PdPt4Fe5(1 1 0) surface [P4/mmm, No. 123], 7.6 Å film by HSE03 → density of electronic states g(E) within roughly 0.2 eV on either side of the Fermi level 0.430 states/eV per atom, spin polarization near the Fermi level -45.23 %, maximum spin magnetic moment on a single atom 3.651 Bohr magnetons
RhCu5, (010) film, about 7 Å thick, with Pt for the outermost Cu by vdW-DF3-opt1 → density of electronic states g(E) within roughly 0.2 eV on either side of the Fermi level 1.063 states/eV per atom
Ta3HfSi2 [Fmm2, No. 42] by HISS+SOC → density of electronic states g(E) within roughly 0.2 eV on either side of the Fermi level 0.397 states/eV per atom
Fe2Y3B2N3(1 0 0) surface [I4/mmm, No. 139], 3.4 Å film by vdW-DF2 → density of electronic states g(E) within roughly 0.2 eV on either side of the Fermi level 0.649 states/eV per atom, maximum spin magnetic moment on a single atom 1.885 Bohr magnetons
NiCaSi2, (11-20) film, about 8 Å thick (on the ordered crystal's own axes) by DFT-PBEsol → density of electronic states g(E) within roughly 0.2 eV on either side of the Fermi level 0.421 states/eV per atom
Zn2IrGe, (0001) film, about 8 Å thick (on the ordered crystal's own axes), with Cu for the outermost Zn by DFT (r2SCAN) → density of electronic states g(E) within roughly 0.2 eV on either side of the Fermi level 0.458 states/eV per atom
SnAsSe3 [R3m, No. 160], sheet, 1 layer by DFT (r2SCAN) → density of electronic states g(E) within roughly 0.2 eV on either side of the Fermi level 0.502 states/eV per atom
Pt5Co3Fe2(1 1 0) surface [P4/mmm, No. 123], 7.6 Å film by HSE12 (remark: doubtful: the cells may be in different spin or electronic states, so their differences needn't come from the stated change) → density of electronic states g(E) within roughly 0.2 eV on either side of the Fermi level 0.242 states/eV per atom, spin polarization near the Fermi level -21.75 %, maximum spin magnetic moment on a single atom 3.615 Bohr magnetons
Hg2Ba [Imma, No. 74] by WC → density of electronic states g(E) within roughly 0.2 eV on either side of the Fermi level 0.522 states/eV per atom
In3Ir(0 0 1) surface [Cmcm, No. 63], 8.7 Å film by r2SCAN+D3(BJ)-ATM → density of electronic states g(E) within roughly 0.2 eV on either side of the Fermi level 0.452 states/eV per atom
PdPt2Fe3, (101) film, about 10 Å thick ({301} on the underlying tetragonal axes), with Ag for the outermost Pt by hybrid DFT (HSE06) → density of electronic states g(E) within roughly 0.2 eV on either side of the Fermi level 0.364 states/eV per atom, spin polarization near the Fermi level -34.81 %, maximum spin magnetic moment on a single atom 3.478 Bohr magnetons
SnCu3(11-20) surface [P63/mmc, No. 194], 5.5 Å film by DFT (r2SCAN) → density of electronic states g(E) within roughly 0.2 eV on either side of the Fermi level 0.338 states/eV per atom
InCuAu(1 1 0) surface [I4mm, No. 107], 9.6 Å film by hybrid DFT (HSE06) (remark: doubtful) → density of electronic states g(E) within roughly 0.2 eV on either side of the Fermi level 0.250 states/eV per atom
Ni3Co3W2(10-10) surface [R32, No. 155], 7.7 Å film by WC → density of electronic states g(E) within roughly 0.2 eV on either side of the Fermi level 1.046 states/eV per atom, spin polarization near the Fermi level -12.78 %, maximum spin magnetic moment on a single atom 1.287 Bohr magnetons
Fe4TaHf5(1 0 1) surface [P4/mmm, No. 123], 9.2 Å film by SOGGA → density of electronic states g(E) within roughly 0.2 eV on either side of the Fermi level 0.818 states/eV per atom
Au2Pt3, (0001) film, about 12 Å thick ({111} on the underlying cubic axes), with Cu for the outermost Pt by hybrid DFT (HSE06) → density of electronic states g(E) within roughly 0.2 eV on either side of the Fermi level 0.268 states/eV per atom